Calculated properties

Formula & Space group & Case & Method & Result \\
\hline
Pt2Si3 & Pnma, #62 & - & r²SCAN & calculated density 9.83 g/cc; E_compound − E_competing phases 14 meV per atom; cohesive energy of the solid 5.61 eV per atom; density of states at the Fermi energy 0.19 per eV per atom \\
Ta6S & C2/c, #15 & He in an interstitial position & r²SCAN & net spin moment change of the simulation cell after inserting one helium atom 0.00 μ_B \\
dolomite-type BaSnB2O6 & - & - & HSE & n-type Fermi surface complexity factor Nv*K* from HSE06 1.1; HSE06 electron effective mass along the lightest direction 0.54 m₀; HSE06 electron effective mass along the heaviest direction 1.36 m₀; smallest HSE06 direct gap between the first and second conduction bands near the band edge 2.14 eV; assured n-type complexity factor calculated with the HSE06 hybrid functional 1.1; assured DOS mass md* for electrons from HSE06 0.70 m₀ \\
Zn10MgCuS11Cl & Pmc21, #26 & - & r2SCAN+rVV10 & total magnetic moment per atom 0.00 Bohr magnetons per atom \\